Ag5SbO4 [C2/m, no. 12] | r²SCAN | density of states at the Fermi energy including spin-orbit interaction: 0.12 per eV per atom
SrMo6Te8 [R-3, no. 148] | r²SCAN+rVV10 | density of states at the Fermi energy including spin-orbit interaction: 0.31 per eV per atom
Pd5Pt4 [I4/mmm, no. 139] | r²SCAN | density of states at the Fermi energy including spin-orbit interaction: 1.34 per eV per atom
Sc3Ag4Sn4 [Immm, no. 71] | r²SCAN | density of states at the Fermi energy including spin-orbit interaction: 0.26 per eV per atom
Nb2W3Mo2 [C2/m, no. 12] | r²SCAN | density of states at the Fermi energy including spin-orbit interaction: 0.44 per eV per atom
Sc3Pt4 [R-3, no. 148] | r²SCAN | density of states at the Fermi energy including spin-orbit interaction: 0.42 per eV per atom | spin-orbit-corrected cohesive energy E_coh: 5.89 eV/atom
Hf2Ni2Be15 [R-3m, no. 166] | r²SCAN | density of states at the Fermi energy including spin-orbit interaction: 0.28 per eV per atom | spin-orbit-corrected cohesive energy E_coh: 4.41 eV/atom
YbMgAu [Pnma] | r²SCAN | density of states at the Fermi energy including spin-orbit interaction: 1.41 per eV per atom
Ca3Cu4Sn4 [Immm, no. 71] | r²SCAN | density of states at the Fermi energy including spin-orbit interaction: 0.45 per eV per atom
Y8SnSb5 [I-4] | r²SCAN+rVV10 | density of states at the Fermi energy including spin-orbit interaction: 0.55 per eV per atom
Sr2IrPd3Ge4 [P-4m2, no. 115] | r²SCAN | density of states at the Fermi energy including spin-orbit interaction: 0.45 per eV per atom
Co3RuIr12 [P4/mmm, no. 123] | r²SCAN | density of states at the Fermi energy including spin-orbit interaction: 0.82 per eV per atom | spin-orbit-corrected cohesive energy E_coh: 6.04 eV/atom
Ba8MgAu2 [C2/m, no. 12] | r²SCAN | density of states at the Fermi energy including spin-orbit interaction: 1.04 per eV per atom
Hf2Co3Ga [P6_3/mmc, no. 194] | r²SCAN | density of states at the Fermi energy including spin-orbit interaction: 0.42 per eV per atom
Pb2Sb2O7 [Fd-3m, no. 227] | r²SCAN | density of states at the Fermi energy including spin-orbit interaction: 0.35 per eV per atom
CaSn3S4 [Cmmm] | r²SCAN | density of states at the Fermi energy including spin-orbit interaction: 0.003 per eV per atom